PbGe4 (R3m); MS2; density of states within about 0.2 eV of the Fermi energy: 0.101 states/eV per atom
Mg6Pd2Cu (P-3m1); r2SCAN meta-GGA; density of states within about 0.2 eV of the Fermi energy: 0.344 states/eV per atom
LaNiBi2 (P4/nmm), on the lattice of LaPdBi2; MS2; density of states within about 0.2 eV of the Fermi energy: 0.684 states/eV per atom
WGe2 (I4/mmm); BEEF-vdW; density of states within about 0.2 eV of the Fermi energy: 0.305 states/eV per atom; mean carrier speed at the Fermi energy: 4.464 10⁵ m/s